Calculated properties

1. NbTaHfC2 (Imm2), -1% (001) biaxial strain: r²SCAN mean density of states in a window of roughly ±0.2 eV centred on E_F 0.275 states/eV per atom, total energy per atom referenced to zero strain 4.695 meV/atom, mean in-plane stress σ_∥ (positive = tensile) -5.592 GPa